Simulation summary

Crystal & Symmetry & Case & Method & Remark & Computed band gap [eV] \\
\hline
Zr$_{2}$Zn$_{3}$ & #43 & (100)-oriented surface, 9.3 Å film & r2SCAN+SOC & - & 0.00 \\
Cs$_{2}$InCrI$_{6}$ & #225 & - & HSE06 & not the ground state & 1.09 \\
Nb2Rh2AsP & P21/m & - & HSE06 & - & 0.00 \\
Sn$_{2}$OFBr & #67 & - & HISS & - & 2.81 \\